Relaxed structures from a DFT study of the reaction Cl* + H* → HCl(g) (recombinative desorption) at the two atoms of one dimer (Ge-Cl and Ge-H) on otherwise clean Si(001)-2×1, with its top three layers of Ge

They can include metastable forms and reference structures, such as a clean host or a free molecule. Learned potentials proposed many of the starting structures, and made any amorphous part.

A slab (ClGe48H33Si64), relaxed in r2SCAN+rVV10 with the first 64 atoms held:
146
Lattice="15.3748 0 0 0 15.3748 0 0 0 22.5" pbc="T T F"
H 1.922 0.789 6
H 5.766 0.789 6
H 9.609 0.789 6
H 13.453 0.789 6
H 1.922 3.055 6
H 5.766 3.055 6
H 9.609 3.055 6
H 13.453 3.055 6
H 1.922 4.633 6
H 5.766 4.633 6
H 9.609 4.633 6
H 13.453 4.633 6
H 1.922 6.899 6
H 5.766 6.899 6
H 9.609 6.899 6
H 13.453 6.899 6
H 1.922 8.476 6
H 5.766 8.476 6
H 9.609 8.476 6
H 13.453 8.476 6
H 1.922 10.742 6
H 5.766 10.742 6
H 9.609 10.742 6
H 13.453 10.742 6
H 1.922 12.32 6
H 5.766 12.32 6
H 9.609 12.32 6
H 13.453 12.32 6
H 1.922 14.586 6
H 5.766 14.586 6
H 9.609 14.586 6
H 13.453 14.586 6
Si 1.922 1.922 6.968
Si 5.766 1.922 6.968
Si 9.609 1.922 6.968
Si 13.453 1.922 6.968
Si 1.922 5.766 6.968
Si 5.766 5.766 6.968
Si 9.609 5.766 6.968
Si 13.453 5.766 6.968
Si 1.922 9.609 6.968
Si 5.766 9.609 6.968
Si 9.609 9.609 6.968
Si 13.453 9.609 6.968
Si 1.922 13.453 6.968
Si 5.766 13.453 6.968
Si 9.609 13.453 6.968
Si 13.453 13.453 6.968
Si 0 1.922 8.327
Si 3.844 1.922 8.327
Si 7.687 1.922 8.327
Si 11.531 1.922 8.327
Si 0 5.766 8.327
Si 3.844 5.766 8.327
Si 7.687 5.766 8.327
Si 11.531 5.766 8.327
Si 0 9.609 8.327
Si 3.844 9.609 8.327
Si 7.687 9.609 8.327
Si 11.531 9.609 8.327
Si 0 13.453 8.327
Si 3.844 13.453 8.327
Si 7.687 13.453 8.327
Si 11.531 13.453 8.327
Si 3.886 0 9.69
Si 7.674 0 9.684
Si 11.571 0 9.693
Si 15.357 0 9.683
Si 3.86 3.843 9.679
Si 7.647 3.843 9.69
Si 11.548 3.841 9.678
Si 15.337 3.843 9.688
Si 3.887 7.687 9.692
Si 7.666 7.687 9.681
Si 11.564 7.687 9.688
Si 15.359 7.688 9.682
Si 3.861 11.532 9.679
Si 7.647 11.532 9.69
Si 11.548 11.533 9.677
Si 15.337 11.532 9.688
Si 1.932 0.001 10.965
Si 9.622 0 10.977
Si 1.914 3.846 10.967
Si 9.604 3.847 10.964
Si 1.932 7.689 10.969
Si 9.613 7.687 10.966
Si 1.914 11.531 10.967
Si 9.604 11.526 10.963
Si 5.789 0 11.11
Si 13.473 0 11.114
Si 5.741 3.845 11.107
Si 13.433 3.837 11.1
Si 5.786 7.687 11.116
Si 13.467 7.687 11.101
Si 5.741 11.53 11.107
Si 13.433 11.538 11.1
Ge 1.922 1.923 12.339
Ge 9.606 1.929 12.348
Ge 1.922 5.766 12.343
Ge 9.573 5.762 12.329
Ge 1.923 9.611 12.344
Ge 9.573 9.611 12.329
Ge 9.605 13.444 12.345
Ge 1.922 13.454 12.339
Ge 5.763 1.923 12.544
Ge 13.471 5.761 12.53
Ge 5.768 9.616 12.549
Ge 13.471 9.613 12.529
Ge 5.763 13.452 12.545
Ge 13.452 1.924 12.55
Ge 5.768 5.758 12.55
Ge 13.452 13.45 12.551
Ge 7.759 5.627 13.939
Ge 11.465 5.786 13.894
Ge 11.465 9.592 13.895
Ge 7.759 9.746 13.939
Ge 3.783 1.785 13.954
Ge 11.471 1.776 13.963
Ge 0.062 2.058 13.953
Ge 7.74 2.064 13.961
Ge 0.061 5.621 13.958
Ge 3.786 5.909 13.956
Ge 3.788 9.467 13.957
Ge 0.061 9.745 13.957
Ge 0.061 13.308 13.954
Ge 7.742 13.31 13.959
Ge 3.782 13.592 13.953
Ge 11.469 13.601 13.961
Ge 8.662 0 14.773
Ge 2.865 3.848 14.775
Ge 10.491 3.795 14.816
Ge 0.983 7.683 14.776
Ge 2.866 11.528 14.775
Ge 10.49 11.583 14.815
Ge 0.981 15.37 14.774
Ge 8.302 7.687 15.088
Ge 10.784 7.689 15.216
Ge 3.341 0.001 15.642
Ge 11.022 0.001 15.646
Ge 0.503 3.837 15.645
Ge 0.504 11.529 15.645
Ge 8.127 3.857 15.659
Ge 3.343 7.688 15.652
Ge 8.126 11.518 15.659
H 11.368 7.688 16.633
Cl 7.511 7.686 17.133

A slab (ClGe48H33Si64), relaxed in r2SCAN+rVV10 with the first 64 atoms held:
146
Lattice="15.3748 0 0 0 15.3748 0 0 0 25" pbc="T T F"
H 1.922 0.789 6
H 5.766 0.789 6
H 9.609 0.789 6
H 13.453 0.789 6
H 1.922 3.055 6
H 5.766 3.055 6
H 9.609 3.055 6
H 13.453 3.055 6
H 1.922 4.633 6
H 5.766 4.633 6
H 9.609 4.633 6
H 13.453 4.633 6
H 1.922 6.899 6
H 5.766 6.899 6
H 9.609 6.899 6
H 13.453 6.899 6
H 1.922 8.476 6
H 5.766 8.476 6
H 9.609 8.476 6
H 13.453 8.476 6
H 1.922 10.742 6
H 5.766 10.742 6
H 9.609 10.742 6
H 13.453 10.742 6
H 1.922 12.32 6
H 5.766 12.32 6
H 9.609 12.32 6
H 13.453 12.32 6
H 1.922 14.586 6
H 5.766 14.586 6
H 9.609 14.586 6
H 13.453 14.586 6
Si 1.922 1.922 6.968
Si 5.766 1.922 6.968
Si 9.609 1.922 6.968
Si 13.453 1.922 6.968
Si 1.922 5.766 6.968
Si 5.766 5.766 6.968
Si 9.609 5.766 6.968
Si 13.453 5.766 6.968
Si 1.922 9.609 6.968
Si 5.766 9.609 6.968
Si 9.609 9.609 6.968
Si 13.453 9.609 6.968
Si 1.922 13.453 6.968
Si 5.766 13.453 6.968
Si 9.609 13.453 6.968
Si 13.453 13.453 6.968
Si 0 1.922 8.327
Si 3.844 1.922 8.327
Si 7.687 1.922 8.327
Si 11.531 1.922 8.327
Si 0 5.766 8.327
Si 3.844 5.766 8.327
Si 7.687 5.766 8.327
Si 11.531 5.766 8.327
Si 0 9.609 8.327
Si 3.844 9.609 8.327
Si 7.687 9.609 8.327
Si 11.531 9.609 8.327
Si 0 13.453 8.327
Si 3.844 13.453 8.327
Si 7.687 13.453 8.327
Si 11.531 13.453 8.327
Si 3.886 0 9.69
Si 7.674 0 9.684
Si 11.572 0 9.693
Si 15.357 0 9.683
Si 3.861 3.843 9.679
Si 7.647 3.843 9.69
Si 11.548 3.841 9.678
Si 15.337 3.843 9.688
Si 3.886 7.687 9.692
Si 7.666 7.687 9.681
Si 11.564 7.687 9.688
Si 15.359 7.688 9.682
Si 3.861 11.532 9.68
Si 7.647 11.532 9.69
Si 11.549 11.533 9.677
Si 15.338 11.533 9.688
Si 1.932 0.001 10.965
Si 9.621 -0.001 10.976
Si 1.914 3.846 10.966
Si 9.604 3.846 10.964
Si 1.932 7.689 10.969
Si 9.613 7.687 10.966
Si 1.914 11.532 10.967
Si 9.605 11.525 10.962
Si 5.789 0 11.11
Si 13.472 0 11.114
Si 5.741 3.845 11.107
Si 13.433 3.837 11.101
Si 5.786 7.687 11.116
Si 13.467 7.688 11.102
Si 5.742 11.53 11.107
Si 13.433 11.537 11.101
Ge 1.922 1.923 12.338
Ge 9.606 1.927 12.347
Ge 1.921 5.766 12.343
Ge 9.573 5.762 12.329
Ge 1.923 9.611 12.343
Ge 9.573 9.611 12.33
Ge 9.607 13.443 12.343
Ge 1.922 13.454 12.34
Ge 5.763 1.923 12.544
Ge 13.471 5.761 12.53
Ge 5.768 9.617 12.549
Ge 13.471 9.614 12.53
Ge 5.764 13.452 12.545
Ge 13.452 1.924 12.551
Ge 5.768 5.758 12.551
Ge 13.453 13.45 12.552
Ge 7.759 5.628 13.939
Ge 11.465 5.786 13.895
Ge 11.465 9.593 13.895
Ge 7.759 9.748 13.939
Ge 3.782 1.785 13.954
Ge 11.47 1.779 13.963
Ge 0.062 2.058 13.952
Ge 7.74 2.065 13.962
Ge 0.061 5.622 13.958
Ge 3.785 5.909 13.956
Ge 3.787 9.468 13.956
Ge 0.063 9.745 13.957
Ge 0.062 13.308 13.955
Ge 7.744 13.312 13.957
Ge 3.783 13.591 13.954
Ge 11.469 13.6 13.961
Ge 8.665 0.002 14.772
Ge 2.863 3.848 14.775
Ge 10.488 3.796 14.818
Ge 0.985 7.684 14.776
Ge 2.866 11.528 14.778
Ge 10.489 11.584 14.819
Ge 0.983 15.37 14.774
Ge 8.303 7.688 15.088
Ge 10.784 7.69 15.217
Ge 3.342 0.001 15.642
Ge 11.024 0.001 15.645
Ge 0.501 3.837 15.644
Ge 0.504 11.528 15.646
Ge 8.125 3.858 15.66
Ge 3.345 7.688 15.652
Ge 8.125 11.52 15.659
H 11.368 7.689 16.634
Cl 7.512 7.686 17.134
